Task: estimate the HISS result for the (010) surface of Sr2SiO4 in No. 70 (t_film = 5.1 Å).
Answer: electron affinity 1.87 eV

Q: What does HISS+SOC give for a (010)-oriented slab of Tl2Se5 (thickness of about 12 Å, with substitution of the outermost Se by S)?
A: The electron affinity is 4.37 eV.

Task: estimate the HISS result for the (110) surface of ZrNH in F-43m (7.0 Å film).
Answer: electron affinity 2.13 eV

Task: estimate the GGA-PBEsol result for the (010) surface of MoLuO4Cl in No. 2 (t_film = 11.9 Å).
Answer: electron affinity 5.23 eV

Q: What does r2SCAN+D3(BJ)-ATM give for the (100) surface of IrCs2ClBr5 in No. 107 (t_film = 3.7 Å)?
A: The electron affinity is 5.82 eV.

Task: estimate the HSE06 result for a 2D slab of HMnCl3.
Answer: electron affinity 2.71 eV

Q: What does GGA-PBEsol give for a 2D slab of HfS2?
A: The electron affinity is 5.19 eV.

Task: estimate the r2SCAN-L result for a neutral Te vacancy (site 6 of 6) in a sheet of Ga2InTe3 (36-site supercell).
Answer: electron affinity 4.09 eV

Task: estimate the GGA-PBEsol result for the (100) surface of Pb2HgS3 in C2/m (6.0 Å film).
Answer: electron affinity 4.20 eV

Q: What does HSE06+D3 give for a sheet of TaMoReS6 in Cm (2 layers)?
A: The electron affinity is 4.36 eV.

Task: estimate the GGA-PBEsol result for the (100) surface of Cd4AsSe2I in No. 121 (t_film = 9.3 Å).
Answer: electron affinity 3.97 eV

Task: estimate the HSE06 result for the (001) surface of K2OsBr6 in C2/m (17.8 Å film).
Answer: electron affinity 4.64 eV

Task: estimate the SOGGA result for a 2D slab of Sn2Ti2ZrS10 in No. 12 (2 ML).
Answer: electron affinity 5.82 eV

Task: estimate the HSE06 result for the (11-20) surface of Ge2STe in No. 160 (t_film = 4.0 Å).
Answer: electron affinity 3.76 eV

Q: What does HSE06 give for the (010) surface of Ba2GeO2S2 in No. 11 (t_film = 6.1 Å)?
A: The electron affinity is 1.74 eV.

Q: What does HSE06+D3 give for a 2D slab of Ga2Te5 in No. 36 (1-layer)?
A: The electron affinity is 3.75 eV.

Q: What does r2SCAN+D3(BJ) give for the (11-20) surface of ZnHg3MgTe5 in No. 160 (t_film = 6.8 Å)?
A: The electron affinity is 3.85 eV.

Q: What does HSE06 give for the (010) surface of HgZn2SSe2 in Cm (6.0 Å film)?
A: The electron affinity is 3.79 eV.

Task: estimate the HISS+SOC result for the (010) surface of fergusonite NbLuO4 (t_film = 5.4 Å).
Answer: electron affinity 2.46 eV

Q: What does r²SCAN give for the (110) surface of Ga2PBi in No. 122 (t_film = 10.4 Å)?
A: The electron affinity is 3.99 eV.

Task: estimate the HSE06 result for a (001) film of Ce2S3 (about 8 Å thick) (remark: doubtful).
Answer: electron affinity 3.44 eV

Task: estimate the r²SCAN result for the (100) surface of RbCuO2 in C2/c (15.9 Å film).
Answer: electron affinity 4.35 eV

Task: estimate the GGA-PBEsol result for the (110) surface of ZnLiNaSe2 in No. 12 (t_film = 7.6 Å).
Answer: electron affinity 3.04 eV

Q: What does N12-SX give for a sheet of RhPoAt in C2/m (3 layers)?
A: The electron affinity is 3.65 eV.